Calculated properties

According to PBEsol0, Sc<sub>2</sub>In<sub>2</sub>P<sub>3</sub>F<sub>3</sub> (space group No. 5) has an optical transition energy (median) of 4.980 eV.
At the PBEsol level, stannite Cu2ZnSiS4 (space group I-42m) (-0.8% biaxial strain in the (110) plane) shows an optical transition energy (median) of 5.358 eV, a strain energy per atom of 1.213 meV per atom and a mean in-plane stress (negative in compression) of -1.281 GPa.
According to r2SCAN, CdPbSeTe (space group No. 129) (at 2 GPa) has an optical transition energy (median) of 2.606 eV.
According to TASK, tungsten trioxide (WO<sub>3</sub>) (space group No. 182) has an optical transition energy (median) of 4.929 eV.
At the PBEsol level, Al<sub>3</sub>InN<sub>4</sub> (space group No. 221) shows an optical transition energy (median) of 7.741 eV.
At the PBEsol level, K<sub>2</sub>Zr<sub>2</sub>O<sub>5</sub> (space group No. 12) (lattice parameters set to K<sub>2</sub>Ti<sub>2</sub>O<sub>5</sub> values) shows an optical transition energy (median) of 8.903 eV.
According to r2SCAN, MgTe (space group P63/mmc) (at 4 GPa) has an optical transition energy (median) of 5.571 eV.
At the r2SCAN level, MgGa<sub>2</sub>Te<sub>4</sub> (space group No. 97) shows an optical transition energy (median) of 3.242 eV.